Task: estimate the r²SCAN with semicore states result for a Zn atom (bonded to 4 O at 1.89 to 2.08 Å) in low-density amorphous InGaZnO4 (5.53 g/cm³) (quenched, defect-free, sample ID 7) (remark: such values missed their lab check; a learned potential made the glass).
Answer: ⁶⁷Zn C_Q 22.2 MHz